Computed values

PBEsol gives a (11$\bar{2}$0)-oriented Ti$_2$V$_2$C$_3$N surface [R$\bar{3}$m, rhombohedral] (7.4 Å thick) a surface formation energy of 3.46 J/m^2.

HSE06 gives a (0001)-oriented Sc$_4$Pd$_2$Al surface [R$\bar{3}$m, rhombohedral] (14.7 Å thick) (remark: doubtful: it includes the strain energy of another functional's geometry) a surface formation energy of 0.97 J/m^2.

PBEsol predicts that the (100) surface of Mg2Au2Ag3 [C2/m] (13.2 Å film) has a surface formation energy of 1.21 J/m^2.

HSE06 predicts that a (11$\bar{2}$0)-oriented Ba$_2$AuP surface [R3m, rhombohedral] (4.6 Å thick) has a surface formation energy of 0.47 J/m^2.

MS-PBEl gives a (001)-oriented RbClF surface [I4/mmm, tetragonal] (9.2 Å thick) (remark: doubtful: it includes the strain energy of another functional's geometry) a surface formation energy of 0.12 J/m^2.

vdW-DF-cx gives a (110)-oriented Sc$_2$RhPd surface [P4/mmm, tetragonal] (4.5 Å thick) (remark: doubtful: it includes the strain energy of another functional's geometry) a surface formation energy of 1.67 J/m^2.

LDA gives the (11-20) surface of MgCdZnSe3 [P3m1] (4.2 Å film) (remark: doubtful: it includes the strain energy of another functional's geometry) a surface formation energy of 0.40 J/m^2.

LDA gives a (100)-oriented CaCo$_2$P$_2$ surface [P4/nmm, tetragonal] (11.5 Å thick) (remark: doubtful: it includes the strain energy of another functional's geometry) a surface formation energy of 1.59 J/m^2.

SevenNet-l3i5 (machine-learned potential) gives a (11$\bar{2}$0)-oriented MoAlN$_2$ surface [P3m1, trigonal] (9.0 Å thick) a surface formation energy of 1.25 J/m^2.

LDA predicts that a (110)-oriented NiCu$_4$ surface [I4/m, tetragonal] (4.0 Å thick) (remark: doubtful: it includes the strain energy of another functional's geometry) has a surface formation energy of 2.23 J/m^2.

HSE06 gives the (001) surface of MgV5Ru6 [Immm] (18.9 Å film) (remark: doubtful: it includes the strain energy of another functional's geometry) a surface formation energy of 2.87 J/m^2.

HSE06 predicts that a (11$\bar{2}$0)-oriented SrCaZn$_2$Sn$_2$ surface [P3m1, trigonal] (9.3 Å thick) (remark: doubtful: it includes the strain energy of another functional's geometry) has a surface formation energy of 0.82 J/m^2.

r²SCAN+D3(BJ) gives a (100)-oriented RbSr$_2$BiO$_5$ surface [Immm, orthorhombic] (6.3 Å thick) a surface formation energy of 0.90 J/m^2.

LDA gives a (11$\bar{2}$0)-oriented TiCo$_2$P$_2$ surface [P$\bar{3}$m1, trigonal] (5.4 Å thick) (remark: doubtful: it includes the strain energy of another functional's geometry) a surface formation energy of 2.50 J/m^2.

PET-OMat-S (machine-learned potential) predicts that a (101)-oriented Zr$_4$AuGa surface [P4/mcc, tetragonal] (8.4 Å thick) has a surface formation energy of 1.46 J/m^2.

PET-OMat-S (machine-learned potential) gives a (010)-oriented Ge$_2$Si$_5$C surface [Cm, monoclinic] (7.3 Å thick) a surface formation energy of 0.92 J/m^2.